DFT (r2SCAN) run on BaRhPd2Ga4 (R-3m) finished: lattice parameter a = 4.263 Å, lattice parameter c = 29.48 Å, volumetric mass density = 7.859 g/cc, average nearest-neighbor distance = 2.699 Å, shortest nearest-neighbor distance = 2.597 Å
DFT (r2SCAN) run on In7Te10 (R32), Mo substituting for In (site 1 of 3), 1 in 14 (remark: doubtful: a missing or small moment may come from starting with too little spin, or none) finished: ⟨dNN⟩ (dopant site, 4-fold coordination) = 2.645 Å
hybrid DFT (HSE06) run on ReI3 (P21/m) finished: calculated maximum gap around the Fermi energy = 1.335 eV, calculated energy separation between the highest filled and lowest empty states = 1.335 eV
rev-vdW-DF2 run on Ba4AgIn(101) slab (P4/mmm), 7.9 Å film finished: E_vac − EF = 2.4 eV
DFT (PBEsol) run on YbCdGe (P31m), substitutional Zn on the Cd site, 1 in 9 (remark: doubtful: two programs disagree under PBEsol) finished: electronic DOS in a window of about ±0.4 eV centered on the Fermi energy = 3.247 states/eV per atom
hybrid DFT (HSE06) run on Hf2TlC MAX phase, substitutional S on the C site, 12.5% S finished: electronic DOS in a window of about ±0.4 eV centered on the Fermi energy = 0.218 states/eV per atom
DFT (r2SCAN) run on Ir2CuZn5 (I4/mmm), substitutional In on the Zn site (next to 2 Cu, 4 Ir and 6 Zn), 1 in 20 finished: electronic DOS in a window of about ±0.4 eV centered on the Fermi energy = 0.346 states/eV per atom
PET-OMat-S (machine-learned potential) run on GaAlSb2 (C222), neutral vacant Al site (site 1 of 2), 24-atom cell, from the pure elements finished: defect formation enthalpy ΔHf = 2.2 eV
optB88-vdW run on Ti3RuPd4(110) slab (P4/mmm), 11.2 Å film finished: calculated electronic band gap = 0.0 eV
r2SCAN+SOC run on TaNbCu2Al2 (Amm2), neutral Nb vacancy, 36-atom cell (remark: doubtful: the average over energy may be far from the value at the Fermi level itself, and can even change the other way) finished: electronic DOS in a window of about ±0.4 eV centered on the Fermi energy = 0.544 states/eV per atom
WC run on Cs5F4Cl(110) slab (C2/m), 8.1 Å film finished: calculated minimum direct band gap = 4.289 eV
hybrid DFT (HSE06) run on CaY2Zn2, slab cut parallel to the (100) plane, about 12 Å thick (on the ordered crystal's own axes) finished: E_vac − EF = 3.5 eV
DFT (PBEsol) run on Fr2Na3Br5 (C2/m), (010) surface, 9.3 Å film finished: ionization potential = 5.8 eV
WC run on Zr6VSb2 (P-62m) finished: electronic DOS in a window of about ±0.4 eV centered on the Fermi energy = 0.859 states/eV per atom
DFT (r2SCAN) run on AuSnSb2(100) slab (Cmmm), 11.8 Å film finished: average nearest-neighbor distance = 2.795 Å, slab thickness between the outermost nuclei = 9.106 Å, shortest nearest-neighbor distance = 2.775 Å
DFT-LDA run on Ti5Mo(110) slab (P-1), 7.9 Å film finished: electronic DOS in a window of about ±0.2 eV centered on the Fermi energy = 1.639 states/eV per atom
DFT (PBEsol) run on CsAc2F7 (Cmmm) (remark: doubtful) finished: hole eff. mass (directional harmonic avg.) = 1.628 m_0
hybrid DFT (HSE06) run on Sr2MnS2F2 (P-4m2) finished: calculated maximum gap around the Fermi energy = 3.730 eV, calculated energy separation between the highest filled and lowest empty states = 3.730 eV, largest local spin magnetic moment μ_spin = 4.253 μ_B
r2SCAN+rVV10 run on YRhAl4Ge2 (R-3m), substitutional Ni on the Rh site, 1 in 4 (remark: doubtful) finished: energy of substitution = 0.8 eV
DFT (r2SCAN) run on Sb4Se3Te3, 2D sheet finished: lattice parameter a = 4.168 Å, cell length b = 7.217 Å, thickness d from the bottommost to the topmost atom = 7.141 Å
r2SCAN+D3(BJ) run on HfZrCS (P-6m2), substitutional F on the S site (next to 6 Hf), 1 in 8 finished: energy of substitution = 0.4 eV
MACE-MPA-0 (machine-learned potential) run on RhBi4 (P4/nbm) finished: lowest zone-center optical phonon frequency (negative if imaginary) = 29.18 cm-1
DFT (PBEsol) run on Ag4GeSb3Te8 (R-3m), neutral Ge antisite on the Te site (next to 3 Ag and 3 Sb), 32-atom cell finished: electronic DOS in a window of about ±0.4 eV centered on the Fermi energy = 0.374 states/eV per atom
DFT (PBEsol) run on KNa2Sb(110) slab (Fm-3m), 8.2 Å film finished: surface energy per unit area = 0.4 J m-2